First-principles data

formula & symmetry & system & functional & remark & surface energy [J/m2] \\
\hline
FeBe$_3$H$_4$(321) slab & P$\bar{4}$3m & NM calculation & DFT (PBEsol) & perhaps lowered by a distortion & 0.90 \\
Mn$_4$Al$_3$Si$_5$(201) slab & P4mm & - & DFT (r2SCAN) & - & 1.34 \\
Ca$_3$Si$_4$(0001) slab & P6$_3$/m & - & DFT (r2SCAN) & may be polar & 0.90 \\
Ta$_2$Nb$_6$Ge(10$\bar{1}$1) slab & R$\bar{3}$ & - & DFT (r2SCAN) & - & 2.10 \\
V$_4$Mn$_2$C$_5$(131) slab & C2/m & - & DFT (r2SCAN) & - & 1.81 \\
TlH$_3$Br$_4$(11$\bar{2}$0) slab & R$\bar{3}$c & - & r2SCAN+rVV10 & - & 0.20 \\
KFe$_2$OF$_5$(100) slab & P4/mmm & - & r2SCAN+U & may be polar & 1.21 \\
Mn$_2$RhPt(011) slab & Pmmm & - & DFT (r2SCAN) & - & 2.13 \\
CoSi (cobalt monosilicide) & Pnma & (101) surface plane & DFT (r2SCAN) & - & 2.43 \\
Ca$_4$ScO$_4$N(110) slab & I4/mmm & - & DFT (r2SCAN) & - & 0.77 \\
TaNiB(010) slab & Cmcm & NM calculation & DFT (r2SCAN) & - & 3.04 \\
Sb$_2$As$_2$Se$_3$(0001) slab & R$\bar{3}$m & - & r2SCAN+D4 & - & 0.17 \\
YFe$_4$Si$_2$(211) slab & Pnnm & - & DFT (r2SCAN) & - & 1.98 \\
chalcopyrite BeSiAs$_2$(110) slab & I$\bar{4}$2d & - & r2SCAN+rVV10 & - & 1.15 \\
(001) K2NaSbCl6 surface & P21/c & - & DFT (r2SCAN) & - & 0.20 \\
Cu$_3$P (copper(I) phosphide) & P6$_3$cm & (11$\bar{2}$0) surface plane & r2SCAN+rVV10 & - & 1.11 \\